Computed values

intermetallic Y₂Ni₂Ga in Immm
functional: PBEsol+U
density of states within about 0.2 eV of the Fermi level: 0.713 states/eV per atom

intermetallic MnRuBi₄ in P2/m
functional: HSE06
remark: not the ground state
density of states within about 0.2 eV of the Fermi level: 0.287 states/eV per atom
spin polarisation near the Fermi level: -6.40 %
largest spin moment on one atom: 3.780 μB

Rh3Ir in Pm-3m
functional: HISS
density of states within about 0.2 eV of the Fermi level: 0.757 states/eV per atom
mean Fermi velocity: 7.244 10⁵ m/s

TlCu₄S₃ (thallium copper sulfide) in P4/mmm
functional: LDA
density of states within about 0.2 eV of the Fermi level: 0.436 states/eV per atom

Pb₂HgSnTe₄ (lead mercury tin telluride) in P4mm
functional: PBEsol
density of states within about 0.2 eV of the Fermi level: 0.313 states/eV per atom

intermetallic YPb₂ in Cmcm, -1.5% (100) biaxial strain
functional: PBEsol
density of states within about 0.2 eV of the Fermi level: 0.518 states/eV per atom
energy relative to the unstrained cell: 3.748 meV/atom
mean in-plane stress, positive in tension: -1.346 GPa

intermetallic AgCuAl₂ in P6₃mc
functional: PBEsol
density of states within about 0.2 eV of the Fermi level: 0.238 states/eV per atom

La₂NiP₂ (lanthanum nickel phosphide) in I4/mmm, -1.5% (100) biaxial strain
functional: HSE06
density of states within about 0.2 eV of the Fermi level: 0.160 states/eV per atom
energy relative to the unstrained cell: 4.721 meV/atom
mean in-plane stress, positive in tension: -2.046 GPa

Al₃B₂P₃Sb₂ in R3m, in the Al₃B₂P₃As₂ lattice
functional: BLYP
density of states within about 0.2 eV of the Fermi level: 0.135 states/eV per atom

MoAlB4 in P6/mmm, -1.6% uniaxial strain along [1-100]
functional: HSE06
density of states within about 0.2 eV of the Fermi level: 0.265 states/eV per atom
energy relative to the unstrained cell: 3.575 meV/atom
uniaxial stress, positive in tension: -8.496 GPa

intermetallic LiCaRuGa₃ in R3m, +1.5% (0001) biaxial strain
functional: HISS+SOC
density of states within about 0.2 eV of the Fermi level: 0.402 states/eV per atom
energy relative to the unstrained cell: 3.597 meV/atom
mean in-plane stress, positive in tension: 2.107 GPa

intermetallic Sc₂MoAl₅ in I4mm, in the Sc₂MoGa₅ lattice
functional: r2SCAN
density of states within about 0.2 eV of the Fermi level: 0.432 states/eV per atom

WN (tungsten nitride) in Pm3̄m, +1% (001) biaxial strain
functional: HSE06
density of states within about 0.2 eV of the Fermi level: 0.206 states/eV per atom
energy relative to the unstrained cell: 6.726 meV/atom
mean in-plane stress, positive in tension: 9.333 GPa

Ge₅Sn₃ in R3m
functional: r2SCAN
density of states within about 0.2 eV of the Fermi level: 0.044 states/eV per atom

intermetallic Pt₂Cu₅Ni in I4/mmm
functional: AM05
remark: doubtful: the average over energy may be far from the value at the Fermi level itself, and can even change the other way
density of states within about 0.2 eV of the Fermi level: 0.772 states/eV per atom

BaSrZn4In2Ga2 in Amm2
functional: PBEsol
remark: doubtful
density of states within about 0.2 eV of the Fermi level: 0.382 states/eV per atom

intermetallic Ta₂NiAu in P4mm
functional: r2SCAN
density of states within about 0.2 eV of the Fermi level: 0.590 states/eV per atom
mean Fermi velocity: 3.039 10⁵ m/s
Drude plasma energy (mean over directions): 3.454 eV
Drude plasma energy (in the basal plane): 3.935 eV
Drude plasma energy (along c): 2.196 eV
resistivity times mean free path, ρλ (mean over directions): 16.09 10⁻¹⁶ Ω m²

Y2GaAg in Fm-3m
functional: HSE06
density of states within about 0.2 eV of the Fermi level: 0.475 states/eV per atom
mean Fermi velocity: 4.307 10⁵ m/s

CdGeBi₂ in I4̄2d
functional: LDA
density of states within about 0.2 eV of the Fermi level: 0.147 states/eV per atom

intermetallic RuRh₂ in I4/mmm
functional: LDA
density of states within about 0.2 eV of the Fermi level: 1.008 states/eV per atom
mean Fermi velocity: 5.221 10⁵ m/s

intermetallic MnRuPtAl in F4̄3m
functional: WC
density of states within about 0.2 eV of the Fermi level: 0.592 states/eV per atom
mean Fermi velocity: 1.846 10⁵ m/s
spin polarisation near the Fermi level: 96.41 %
largest spin moment on one atom: 3.313 μB

intermetallic YTiNbIr₂ in I4̄m2
functional: MS-B86bl
density of states within about 0.2 eV of the Fermi level: 0.669 states/eV per atom

LaPdAs₂ (lanthanum palladium arsenide) in R3̄m
functional: optB88-vdW
density of states within about 0.2 eV of the Fermi level: 0.637 states/eV per atom
mean Fermi velocity: 3.484 10⁵ m/s

YRuZnSi2 in I-4m2
functional: SCAN+rVV10
density of states within about 0.2 eV of the Fermi level: 0.642 states/eV per atom